First-principles data

monoclinic cesium cadmium vanadium bromide (CsCdVBr6) (space group C2, no. 5) was studied in HSE06, where its computed direct gap E_g^dir equals 2.79 eV. orthorhombic calcium manganese aluminum oxide (Ca2MnAlO5) (space group Ima2, no. 46) was studied in HSE06, where its computed direct gap E_g^dir equals 0.41 eV. NiGaO3 (space group P-1) was studied in HSE06, where its computed direct gap E_g^dir equals 2.18 eV. Within r2SCAN, monoclinic BaTiGe2O7 (space group C2, no. 5) is found to have a computed direct gap E_g^dir of 3.32 eV. Within HSE06, orthorhombic C11H6Li2N6O (space group Ima2, no. 46) is found to have a computed direct gap E_g^dir of 4.08 eV and a computed band gap with SOC of 4.06 eV. cubic barium aluminum niobium oxide (Ba2AlNbO6) (space group Fm-3m, no. 225) was studied in r2SCAN, where its computed direct gap E_g^dir equals 3.48 eV. Within HSE06, rhombohedral mercury cadmium iodide (HgCdI2) (space group R3m, no. 160) is found to have a computed direct gap E_g^dir of 2.66 eV, a computed band gap with SOC of 2.45 eV and a computed smallest same-k valence-to-conduction gap with SOC of 2.64 eV. monoclinic rubidium yttrium plutonium sulfide (Rb3YPu2S6) (space group C2/m, no. 12) was studied in HSE06, where its computed direct gap E_g^dir equals 2.68 eV. rhombohedral K2Mn(CO3)2 (space group R-3m, no. 166) was studied in HSE06, where its computed direct gap E_g^dir equals 5.32 eV. Within GW (G0W0@r²SCAN), Ca2Bi2O7 (space group Imma) is found to have a computed direct gap E_g^dir of 2.16 eV, a QP weight at the VBM of 0.73, a Z factor at the conduction band edge of 0.78, a computed band gap with SOC of 2.18 eV and a computed smallest same-k valence-to-conduction gap with SOC of 2.18 eV. Within HSE06, TlBa2TaO6 (space group I4/m) is found to have a computed direct gap E_g^dir of 3.99 eV, a computed band gap with SOC of 3.70 eV and a computed smallest same-k valence-to-conduction gap with SOC of 4.00 eV. NaCu2NiCl6 (space group P-1) was studied in HSE06, where its computed direct gap E_g^dir equals 0.14 eV. Within HSE06, γ-Zn3(PO4)2 (space group P2_1/c, no. 14) is found to have a computed direct gap E_g^dir of 5.80 eV and a computed band gap with SOC of 5.67 eV. orthorhombic manganese aluminum chromium oxide (MnAlCrO4) (space group Imma, no. 74) was studied in HSE06, where its computed direct gap E_g^dir equals 4.12 eV. Within HSE06, YbCuW2O8 (space group P2/c) is found to have a computed direct gap E_g^dir of 1.26 eV. CsRb3Au4 (space group R-3m) was studied in HSE06, where its computed direct gap E_g^dir equals 1.80 eV, its computed band gap with SOC equals 0.52 eV and its computed smallest same-k valence-to-conduction gap with SOC equals 1.37 eV. triclinic zinc molybdenum oxide (ZnMo2O4) (space group P1, no. 1) was studied in HSE06, where its computed direct gap E_g^dir equals 2.47 eV. monoclinic SnSi2O6 (space group C2/c, no. 15) was studied in HSE06, where its computed direct gap E_g^dir equals 5.33 eV, its computed band gap with SOC equals 5.26 eV and its computed smallest same-k valence-to-conduction gap with SOC equals 5.33 eV. monoclinic BiAtCl2 (space group C2/m, no. 12) was studied in HSE06, where its computed direct gap E_g^dir equals 3.00 eV, its computed band gap with SOC equals 1.55 eV and its computed smallest same-k valence-to-conduction gap with SOC equals 1.70 eV. tetragonal Cs2SnIBrCl2 (space group I4mm, no. 107) was studied in r²SCAN+rVV10, where its computed direct gap E_g^dir equals 1.63 eV and its computed band gap with SOC equals 1.46 eV. ullmannite-type BiIrSe was studied in r2SCAN, where its computed direct gap E_g^dir equals 1.24 eV and its computed band gap with SOC equals 0.64 eV. triclinic niobium molybdenum oxide (Nb12MoO33) (space group P1, no. 1) was studied in HSE06, where its computed direct gap E_g^dir equals 3.57 eV and its computed band gap with SOC equals 3.43 eV. triclinic C4H8N16O2 (space group P-1, no. 2) was studied in HSE06, where its computed direct gap E_g^dir equals 2.47 eV and its computed band gap with SOC equals 2.47 eV. monoclinic Ba6RhAs2Br3 (space group C2/m, no. 12) was studied in r²SCAN+rVV10, where its computed direct gap E_g^dir equals 1.80 eV. BaZnAsH (space group P3m1) was studied in HSE06, where its computed direct gap E_g^dir equals 2.04 eV and its computed band gap with SOC equals 1.77 eV. Within HSE06, monoclinic C5H8O5Zn (space group P2_1/c, no. 14) is found to have a computed direct gap E_g^dir of 6.16 eV and a computed band gap with SOC of 6.11 eV. Within HSE06, tetragonal GdBi2O4At (space group P4/mmm, no. 123) is found to have a computed direct gap E_g^dir of 1.81 eV. Within r²SCAN+rVV10, orthorhombic SiSeS (space group Cmmm, no. 65) is found to have a computed direct gap E_g^dir of 2.42 eV. Within HSE06, monoclinic lithium cerium plutonium sulfide (Li2CePuS4) (space group P2/m, no. 10) is found to have a computed direct gap E_g^dir of 2.02 eV. Within HSE06, monoclinic rubidium potassium thallium bromide (RbKTl2Br4) (space group P2/m, no. 10) is found to have a computed direct gap E_g^dir of 4.07 eV, a computed band gap with SOC of 3.86 eV and a computed smallest same-k valence-to-conduction gap with SOC of 3.86 eV. monoclinic Sr2P7Cl (space group C2/c, no. 15) was studied in HSE06, where its computed direct gap E_g^dir equals 2.66 eV and its computed band gap with SOC equals 2.66 eV. Within HSE06, FrLiCu2Cl4 (space group I222) is found to have a computed direct gap E_g^dir of 4.54 eV, a computed band gap with SOC of 3.93 eV and a computed smallest same-k valence-to-conduction gap with SOC of 4.52 eV.